Crystal & Space group & Functional & Bulk modulus [GPa] \\
\hline
Co$_3$ZrSc$_2$ & P4/mmm & SevenNet-0 (machine-learned potential) & 136 \\
In$_2$Al$_2$Mo$_2$Sc & Imm2 & r²SCAN & 132 \\
Ga$_4$Ag$_2$PdBa & R-3m & MACE-MPA-0 (machine-learned potential) & 51 \\
LiCsTeBr$_5$Cl & P1 & SevenNet-l3i5+D3(BJ) (machine-learned potential) & 12 \\